r²SCAN predicts that La3PdGa3Ge2 (P-62m) has an imaginary part of the interband dielectric function at 3 eV of 16 and an imaginary part of the interband dielectric function at 5 eV of 7.9.
r²SCAN gives SrCa3Mg3 (Cmmm, No. 65) a real part of the dielectric function at 633 nm of -7.9 and an imaginary part of the dielectric constant at a wavelength of 633 nm of 5.7.
r²SCAN+U gives CrF3 (chromium trifluoride) (R-3c, No. 167) a main component Vzz of the EFG tensor at Cr of -0.29 ×10²¹ V/m², an EFG asymmetry (Cr) of 0.00, a size of the Cr NMR quadrupolar coupling CQ of 1.04 MHz, a frequency of the uppermost Cr NQR line of 0.521 MHz, a main component Vzz of the EFG tensor at F of 12.7 ×10²¹ V/m² and an EFG asymmetry (F) of 0.29.
r²SCAN gives Zr4IrCu (Cmmm) an occupation n_4d per Zr atom of 3.1, a centre of gravity of the occupied Zr 4d states with respect to the Fermi energy of -1.87 eV, an occupation n_5d per Ir atom of 8.0, a centre of gravity of the occupied Ir 5d states with respect to the Fermi energy of -3.34 eV, an occupation n_3d per Cu atom of 9.7 and a centre of gravity of the occupied Cu 3d states with respect to the Fermi energy of -3.43 eV.
r²SCAN predicts that Tl2CaNb2O7 (C2/m) has a r2SCAN band gap before spin-orbit correction of 1.79 eV.
r²SCAN+rVV10 predicts that La3NTe3 (C2/m, No. 12) has an occupation n_5d per La atom of 1.7, a centroid of the occupied La 5d PDOS (E_VBM = 0) of -2.77 eV, an occupation n_4f per La atom of 0.2, a centroid of the occupied La 4f PDOS (E_VBM = 0) of -1.63 eV, an occupation n_2p per N atom of 3.8 and a centroid of the occupied N 2p PDOS (E_VBM = 0) of -2.29 eV.
r²SCAN predicts that Zr2CoPdZn (P2_1/m, No. 11) has a plasma energy of 2.51 eV, a vF,rms of 2.71 ×10⁵ m/s, a resistivity–mean free path product (ρλ) of 22.8 ×10⁻¹⁶ Ω m², a lowest plasma frequency ωp of 1.82 eV, an ωp,max of 3.29 eV and a figure of merit ρλ along the optimal transport axis of 14.2 ×10⁻¹⁶ Ω m².
r²SCAN+rVV10 predicts that ordered PbI0.75Br1.25 (P3m1, No. 156) has a calculated spin-orbit-corrected direct band-gap energy of 1.94 eV.